Calculated properties

1. (100)-oriented CaIn3Bi2 surface in C2/c, 10.6 Å thick: r2SCAN surface energy 0.5 J/m²
2. (110)-oriented AgSn surface in I4/m, 15.0 Å thick: HSE06 (remark: doubtful: it includes the strain energy of another functional's geometry) surface energy 0.4 J/m²
3. (10-10)-oriented PtCu2 surface in P-3m1, 6.9 Å thick: TM (remark: doubtful: it includes the strain energy of another functional's geometry) surface energy 2.3 J/m²
4. (001)-oriented Pd6AuZn2 surface in Fmmm, 12.0 Å thick: r²SCAN+SOC (remark: doubtful: it includes the strain energy of another functional's geometry) surface energy 1.7 J/m²
5. (11-20)-oriented ZrNbRuC surface in P-6m2, 7.8 Å thick: MACE-MPA-0 (machine-learned potential) surface energy 2.0 J/m²
6. (001)-oriented KAu3Sn3 surface in Pmmn, 9.3 Å thick: HSE06 (remark: doubtful: it includes the strain energy of another functional's geometry) surface energy 0.5 J/m²
7. Ti4Ga5Sn in P4/m, (110) surface, 9.0 Å film: PBEsol surface energy 2.1 J/m²
8. (110)-oriented CoCu3Al surface in I4mm, 7.5 Å thick: r2SCAN surface energy 1.6 J/m²
9. (100)-oriented RuIr2Co surface in I4/mmm, 3.7 Å thick: PBEsol surface energy 3.3 J/m²
10. (100)-oriented BaPt2As2 surface in I4/mmm, 8.9 Å thick: vdW-DF3-opt2 (remark: doubtful: it includes the strain energy of another functional's geometry) surface energy 1.0 J/m²
11. (010)-oriented MgCd3S3Se surface in Cm, 8.3 Å thick: HSE06 surface energy 0.4 J/m²
12. (100)-oriented PdNiAu6 surface in I4/mmm, 6.0 Å thick: SevenNet-l3i5 (machine-learned potential) surface energy 1.0 J/m²